First-principles data

Ga₂Se₂Te (I4₁md), -0.75% biaxial strain in the (001) plane by r2SCANh → calculated electronic band gap 2.7 eV